First-principles data

gas-phase DI channel e⁻ + AsO2Cl → 2e⁻ + AsO2⁺ + Cl by ωB97M-V//ωB97X-D3(BJ) (remark: not checked against measurements) => thermochemical onset at 0 K 13.07 eV
gas-phase dissociative ionization e⁻ + EtPO3H2 → CH2P(O)(OH)2⁺ (rearranged) + CH3 + 2 e⁻, parent molecule: ethylphosphonic acid by r²SCAN-D4//ωB97X-D3(BJ) (remark: not checked against measurements) => thermochemical onset at 0 K 11.79 eV